{"compound": "layered hexagonal (held flat) GaN with Gd on 16.7% of the cation sites", "system": "clamped to the wurtzite phase's (0001) plane at -2% biaxial strain, one quasi-random Ga40Gd8N48 cell", "method": "HSE06 on r2SCAN+rVV10 geometries", "remark": "not checked against measurements; 4f levels left out", "ΔEv (Ev minus that of the wurtzite film, anion-referenced) [eV]": 0.15, "CBM relative to the wurtzite film's CBM (anion-aligned) [eV]": -0.39}